Q: What does rev-vdW-DF2 give for the reaction AlH2I* → AlH2* + I* on Al-terminated NiAl(100)?
A: The r(Al···I) of the scissile bond in the transition structure is 3.13 angstrom, the absolute value of the transition-state imaginary frequency, frozen slab is 8 cm-1, the total net Bader charge of the adsorbed species in the TS geometry is -1.54 e and the E$_{ZPE}$(TS) − E$_{ZPE}$(IS) is 0.00 eV.